DFT results

* clean (001) face of TiSi2 in the C54 structure, C atom (in C6MoO5; bonded to O and Mo; C-O 1.15 Å, C-Mo 2.05 Å; one of 4 alike) of reacted Mo(CO)6 (split into C6MoO5 (on Si and Ti) and O (on Si and Ti)), 0.64 nm⁻² coverage: PBEsol ΔSCF on r2SCAN+rVV10 geometries (remark: its lab check passed, but had no case like this; the thin slab distorts; the surface is metastable, as it has a lower form; other products may be lower) BE(C 1s) relative to the Fermi edge with single-line experimental calibration 286.13 eV